First-principles data

According to GGA-PBEsol, Nb5Se8 (C2/m) has a mass density of 6.97 g/cm^3, an E_hull (compound itself excluded from the hull) of 19 meV atom⁻¹ and a total density of states (TDOS) at EF of 0.25 per eV per atom. At the r²SCAN level, Sc6Ir7Ga16 (Fm-3m) shows a mass density of 9.63 g/cm^3, an E_hull (compound itself excluded from the hull) of 58 meV atom⁻¹, a cohesive energy per atom of 4.82 eV/atom and a total density of states (TDOS) at EF of 0.52 per eV per atom. At the r²SCAN level, ordered ZrSn0.25Si1.75 (P-1) shows a mass density of 5.35 g/cm^3, an E_hull (compound itself excluded from the hull) of 103 meV atom⁻¹, a cohesive energy per atom of 5.45 eV/atom and a total density of states (TDOS) at EF of 0.21 per eV per atom. At the r²SCAN level, BaRu3O9 (P2_1/m) shows a mass density of 5.82 g/cm^3, an E_hull (compound itself excluded from the hull) of 89 meV atom⁻¹, a cohesive energy per atom of 4.92 eV/atom and a total density of states (TDOS) at EF of 0.36 per eV per atom. At the r2SCAN+rVV10 level, Ca2Ir2Ga (C2/c) shows a mass density of 8.64 g/cm^3, an E_hull (compound itself excluded from the hull) of 6 meV atom⁻¹, a cohesive energy per atom of 5.13 eV/atom and a total density of states (TDOS) at EF of 0.52 per eV per atom. At the r²SCAN level, Hf2NbC2 (C2/c) shows a mass density of 10.94 g/cm^3, an E_hull (compound itself excluded from the hull) of 79 meV atom⁻¹, a cohesive energy per atom of 7.68 eV/atom and a total density of states (TDOS) at EF of 0.36 per eV per atom. According to r²SCAN, Th2Zr3Ge4 (Pnma) has a mass density of 8.62 g/cm^3, an E_hull (compound itself excluded from the hull) of -36 meV atom⁻¹, a cohesive energy per atom of 5.88 eV/atom and a total density of states (TDOS) at EF of 0.58 per eV per atom. According to r²SCAN, LiY(SeO4)2 (I-4) has a mass density of 4.57 g/cm^3, an E_hull (compound itself excluded from the hull) of 28 meV atom⁻¹ and a cohesive energy per atom of 4.44 eV/atom. At the r²SCAN level, ThFe2Al (Pmma) shows a mass density of 8.47 g/cm^3, an E_hull (compound itself excluded from the hull) of 2 meV atom⁻¹, a cohesive energy per atom of 4.91 eV/atom and a total density of states (TDOS) at EF of 0.58 per eV per atom. According to r²SCAN, InAl3Sb4 (P-43m) has a mass density of 4.61 g/cm^3, an E_hull (compound itself excluded from the hull) of 7 meV atom⁻¹ and a cohesive energy per atom of 3.18 eV/atom. At the r2SCAN+rVV10 level, Cs2Pb2Te3 (C2/c) shows a mass density of 5.91 g/cm^3, an E_hull (compound itself excluded from the hull) of 4 meV atom⁻¹ and a cohesive energy per atom of 3.02 eV/atom. According to r²SCAN, BaErCuS3 (Cmcm) has a mass density of 5.65 g/cm^3 and an E_hull (compound itself excluded from the hull) of -71 meV atom⁻¹.